| crystal | symmetry | system | functional | strain energy E_s [meV per atom] | mean biaxial stress (tension positive) [GPa] |
|---|---|---|---|---|---|
| rock-salt LaN | Fm-3m | +3% biaxial strain in the (001) plane, other dimensions held | PBEsol+SOC | 27.34 | 7.652 |